DFT results

Within DFT-PBEsol, substitutional Mn on the Mg site (MnMg) in tetragonal MgScZr₂C (magnesium scandium zirconium carbide) (P4/mmm) (1 in every 8 substituted) is found to have an average DOS within approximately ±0.4 eV of the Fermi level of 0.774 states/eV per atom, a spin polarisation near the Fermi level of -3.74 %, a total spin moment ms of the cell of 3.645 Bohr magnetons and a maximum local spin moment of 3.823 Bohr magnetons.
Within r2SCAN-L, neutral antisite Zr on the Hf sublattice (ZrHf) in rhombohedral HfZr₂MoC₄ (hafnium zirconium molybdenum carbide) (R3m) (periodic cell with 32 atoms) (remark: doubtful: the cells may differ in a second way, such as a distortion that only some of them made, so their differences needn't come from the stated change) is found to have an average DOS within approximately ±0.4 eV of the Fermi level of 0.260 states/eV per atom.